DFT results

HSE06+D3(BJ)//r2SCAN+rVV10 gives an adsorbed Cu4 cluster on fully passivated Si(100)-(2×1) with one Si–NH2 and one Si–H bond per dimer and every NH2 on the same side of the dimer row (lowest-energy structure found, unreacted with the surface) (remark: the same calculation in r2SCAN+rVV10 missed its lab check; an atom lies within the surface; includes a change of depth between the clusters; rests on an intact structure that is metastable against reacting with the surface) a dissociation energy into adsorbed 2-atom and 2-atom clusters of 0.78 eV.